Compound	Space group	System	Functional	Remark	Result
intermetallic MnFe6Co	I4/mmm	-	DFT-PBE	-	density of states N(E) averaged over approximately EF ± 0.4 eV 0.982 states/eV per atom; spin polarisation near the Fermi level 30.89 %; maximum spin magnetic moment on a single atom 2.291 Bohr magnetons; ΔE relative to the P4/mmm ordered structure (0% unlike pairs) 13.03 meV per atom
Hf3Zr5N8 (hafnium zirconium nitride)	P-6m2	P-6m2 atomic arrangement with 12% mixed pairs	revTPSS	doubtful: it includes the strain energy of another functional's geometry	ΔE relative to the P-6m2 ordered structure (38% unlike pairs) 1.158 meV per atom
RbLiTi4O8 (rubidium lithium titanium oxide)	F-43m	-	DFT-PBE	-	V/N 12.5 Å^3/atom
CaPbTi2O6 (calcium lead titanium oxide)	P4mm	ε_[110] = +1.5%, uniaxial	DFT-PBE	-	cell parameter a 5.414 Å; cell parameter along the c axis 4.573 Å; density ρ 5.439 g cm⁻³; average nearest-neighbor distance 1.978 Å; min. Pb–1NN distance 2.487 Å; longest Pb–neighbour distance in the first coordination sphere 2.808 Å
GeRu4Si3	R3	-1% biaxial strain parallel to (0001)	DFT-PBEsol	-	lowest ω_opt(Γ) (< 0 if imaginary) 151.6 cm-1
AgCrO2 (silver chromium dioxide)	C2/m	-	DFT-PBEsol	doubtful	hole conductivity effective mass (directional harmonic mean) 0.936 m_e
TiSnS4 (titanium tin sulfide)	P-3m1	-1.6% biaxial strain parallel to (0001)	GW (G0W0@PBE)	-	theoretical direct band gap 1.557 eV
Cd3HgSe4	Pm	-	HSE06@PBE	-	theoretical direct band gap 1.010 eV